Formula	Symmetry	System	Functional	Remark	top zone-centre optical mode [1/cm]
Sb2Ga2P3As	P3m1	-	PET-OMAD-S (machine-learned potential)	without LO-TO splitting	375
InAlPAs	Pmm2	under uniaxial strain of -1.5% in the [001] direction	PBEsol	without LO-TO splitting	402
Ir7Zn	Fm-3m	-	PET-MAD-S 1.6 (machine-learned potential)	without LO-TO splitting	214
In2GaP2As	Immm	-	PBEsol	without LO-TO splitting	252
Cu3PSe4	I-42m	-	vdW-DF3-opt1	without LO-TO splitting	341
RuCoPbO6	P312	-	PET-OMat-S (machine-learned potential)	without LO-TO splitting	627
C18H12ClN3O3	P-1	external pressure of 2 GPa	rVV10	without LO-TO splitting	3211
LaTlSe2	R-3m	-	PBEsol	without LO-TO splitting	153
Nb8Pb	I4/mmm	-	GFN1-xTB (tight binding)	without LO-TO splitting	250
Ni5InAs	P4/mmm	-	SevenNet-0 (machine-learned potential)	without LO-TO splitting	269
Ir2CoNiAl4	P4mm	-	PBEsol	without LO-TO splitting	449
Ti3Co5	P4/mmm	-	PET-OMat-S (machine-learned potential)	without LO-TO splitting	287
SrZrTeO6	P312	-	MACE-MPA-0 (machine-learned potential)	without LO-TO splitting	654
TiTaRu2Al4	P4mm	-	PET-OMat-S (machine-learned potential)	without LO-TO splitting	308
MnPtGe	P6_3/mmc	-	PBEsol	without LO-TO splitting	233
C8H6F3NO	P-1	external pressure of 3 GPa	rVV10	without LO-TO splitting	3326